First-principles data

Si on Hf's site near the interface of monoclinic HfO2(001) on amorphous SiO2, site bonded to 7 O atoms, 1.3 Å on the monoclinic HfO2 side of interface 1 by TASK (remark: one site in one model; shallow levels aren't counted) → lowest-energy charge state with the Fermi level at the valence-band maximum of monoclinic HfO2 2 e, stable charge state at EF = E_CBM of monoclinic HfO2 -2 e
ZrSi2 (zirconium disilicide) (space group Cmcm), C bound to the Si vacancy, lowest of the inequivalent Si sites, C coordinated by 2 Si, vacancy formation included, C from CH4 releasing H2, removed Si referenced to the pure element by r²SCAN+rVV10 on rescaled r²SCAN geometries (remark: not checked against measurements) → dissolution energy neglecting zero-point vibrations 3.23 eV, ΔE_sol (with r2SCAN ZPE correction) 2.62 eV